When Mg3Tm (Pm-3m, cubic) is calculated with r2SCAN+rVV10, the bulk modulus B_0 is 26 GPa. When Ga2BAs3 (Imm2, orthorhombic) is calculated with DFT-LDA, the volume is 19 Å^3/atom. We ran DFT (PBEsol) on Li2VSe2 (P-4m2) (spins ferromagnetic) and found that its volume is 21 Å^3/atom. When ZrNbN2 (Pmmn) is calculated with LAK (remark: doubtful: it includes the strain energy of another functional's geometry), the total-energy difference E − E(ordered Pmma) is -22.49 meV atom⁻¹.